[Cr(C2H6NO)(H2O)4]²⁺(aq) (octahedral, quartet, ligand bound by 1 alcohol O and 1 amine N; ligand, in any protonation state: ethanolamine) was studied in ωB97M-V/SMD//B3LYP-D4 with no outer waters, where its WBI for Cr–O (ligand alcohol donor) equals 0.70, its Wiberg bond order between chromium and the ligand's amine nitrogen equals 0.42, its minimum chromium–water Wiberg bond index equals 0.25 and its highest WBI among the Cr–H2O bonds equals 0.32.